First-principles data

With HSE06 ΔSCF on r2SCAN+rVV10 geometries, we obtain for an N atom (bonded to H and 2 C, and to Hf of the surface; donating an H bond to O) of intact adsorbed HNEt2 on HfO₂(1̄11) (monoclinic, hydroxylated, 2.3 terminal OH nm⁻² + 2.3 bridging OH nm⁻²) (adsorbed at an areal density of 0.76/nm²) (remark: not checked against measurements) a core-level N 1s binding-energy shift (relative to N bonded to H and 2 C in gaseous HNEt2) of -0.09 eV.